First-principles data

(112̄0) Nb₂CN surface (space group P6̄m2), slab thickness = 7.5 Å; r2SCAN; density of states within about 0.2 eV of the Fermi level: 0.612 states/eV per atom
(100) IrPd₂Zn₅ surface (space group I4/mmm), slab thickness = 5.8 Å; BLYP (remark: doubtful); density of states within about 0.2 eV of the Fermi level: 0.321 states/eV per atom
(110) NiSbO₂ surface (space group C222₁), slab thickness = 8.8 Å; PBEsol; density of states within about 0.2 eV of the Fermi level: 0.181 states/eV per atom; spin polarisation near the Fermi level: -78.80 %; largest spin moment on one atom: 0.884 μB
(001) Ag₈In surface (space group I4/mmm), slab thickness = 6.2 Å; r2SCAN (remark: doubtful); density of states within about 0.2 eV of the Fermi level: 0.290 states/eV per atom
(112̄0) W₂RuNi₂Si₄ surface (space group P3m1), slab thickness = 7.8 Å; WC; density of states within about 0.2 eV of the Fermi level: 0.517 states/eV per atom
(110) WPtNi surface (space group I4mm), slab thickness = 7.7 Å; vdW-DF-C09; density of states within about 0.2 eV of the Fermi level: 1.014 states/eV per atom
YbAl₂Si₂ (space group P3̄m1); PBEsol (remark: doubtful); density of states within about 0.2 eV of the Fermi level: 1.424 states/eV per atom
(110) CoPt₂Ni surface (space group P4/mmm), slab thickness = 3.8 Å; MVS; density of states within about 0.2 eV of the Fermi level: 1.606 states/eV per atom; spin polarisation near the Fermi level: -80.03 %; largest spin moment on one atom: 2.317 μB
LaRu2GeP (space group I4mm); SG4; density of states within about 0.2 eV of the Fermi level: 0.450 states/eV per atom
(100) YNi₂Al₂ surface (space group I4/mmm), slab thickness = 6.0 Å; PBEsol (remark: doubtful); density of states within about 0.2 eV of the Fermi level: 0.787 states/eV per atom
WPt₂, thin (010)-oriented layer, approx. thickness 8 Å, Au instead of the outermost Pt; r2SCAN; density of states within about 0.2 eV of the Fermi level: 0.848 states/eV per atom
ZrReS₄ (space group C2/m), freestanding sheet, 1 monolayer; r2SCAN; density of states within about 0.2 eV of the Fermi level: 0.421 states/eV per atom
PdAuAgIn (space group I4̄m2); PBEsol; density of states within about 0.2 eV of the Fermi level: 0.387 states/eV per atom; mean Fermi velocity: 9.072 10⁵ m/s
(010) Sc₆ZnSe₅ surface (space group C2/m), slab thickness = 17.2 Å; r2SCAN; density of states within about 0.2 eV of the Fermi level: 0.424 states/eV per atom
Y₄IrAg₃ (space group P4/mmm); MVS; density of states within about 0.2 eV of the Fermi level: 0.813 states/eV per atom
ScPt3Ga3 (space group R-3), (10-11) surface, 11.0 Å film; HSE06; density of states within about 0.2 eV of the Fermi level: 0.304 states/eV per atom
ScAu2Zn (space group Fm-3m); HSE06; density of states within about 0.2 eV of the Fermi level: 0.398 states/eV per atom; mean Fermi velocity: 8.879 10⁵ m/s
(010) CoPt₂Ni₃ surface (space group Cm), slab thickness = 6.6 Å; HSE06; density of states within about 0.2 eV of the Fermi level: 0.236 states/eV per atom; largest spin moment on one atom: 2.326 μB
(100) YPd₂Ga surface (space group Pnma), slab thickness = 3.6 Å; r2SCAN+D3(BJ)-ATM (remark: doubtful); density of states within about 0.2 eV of the Fermi level: 0.441 states/eV per atom
(001) Y₄RhNi surface (space group C2/c), slab thickness = 5.0 Å; HSE06; density of states within about 0.2 eV of the Fermi level: 0.691 states/eV per atom
(110) ZrRuRhGa surface (space group F4̄3m), slab thickness = 6.6 Å; HSE06; density of states within about 0.2 eV of the Fermi level: 0.418 states/eV per atom
(110) CoV surface (space group Pm3̄m), slab thickness = 10.1 Å; r2SCAN (remark: doubtful); density of states within about 0.2 eV of the Fermi level: 0.819 states/eV per atom; spin polarisation near the Fermi level: 8.01 %; largest spin moment on one atom: 1.717 μB
WAu (space group Pm-3m), (110) surface, 18.1 Å film; LDA; density of states within about 0.2 eV of the Fermi level: 1.075 states/eV per atom
Pd2Au2Ag3 (space group C2/m), (110) surface, 7.3 Å film; PBEsol; density of states within about 0.2 eV of the Fermi level: 0.366 states/eV per atom
(100) In₅PAs₄ surface (space group I4/mmm), slab thickness = 7.9 Å; r2SCAN (remark: doubtful); density of states within about 0.2 eV of the Fermi level: 0.411 states/eV per atom
(100) Ag₃In surface (space group I4/mmm), slab thickness = 6.2 Å; PBEsol; density of states within about 0.2 eV of the Fermi level: 0.333 states/eV per atom
(101̄1) Fe₅Co₂ surface (space group R3̄m), slab thickness = 10.1 Å; r2SCAN; density of states within about 0.2 eV of the Fermi level: 0.540 states/eV per atom; spin polarisation near the Fermi level: -45.06 %; largest spin moment on one atom: 3.092 μB
PtNiZn₃ (space group C2/c); LDA; density of states within about 0.2 eV of the Fermi level: 0.299 states/eV per atom
CsK₂Au₂ (space group Cmc2₁); HSE12s; density of states within about 0.2 eV of the Fermi level: 0.468 states/eV per atom
LaCu2, (110) film, about 13 Å thick, with Ag for the outermost Cu; PBEsol; density of states within about 0.2 eV of the Fermi level: 0.690 states/eV per atom
(101) IrO₂ surface (space group P4₂/mnm), slab thickness = 7.7 Å; LDA; density of states within about 0.2 eV of the Fermi level: 0.607 states/eV per atom
Hf2AlN (space group R-3m), (11-20) surface, 4.7 Å film; HSE06; density of states within about 0.2 eV of the Fermi level: 0.361 states/eV per atom